DFT results

| Formula | Space group | System | Theory | Maximum site-projected spin moment [μ_B] |
|---|---|---|---|---|
| orthorhombic CrAlO2Cl2 | Pmm2 | - | rev-vdW-DF2 | 2.808 |
| GaAs | - | Fe_Ga center, 1 in 16 | r2SCAN+rVV10 | 3.495 |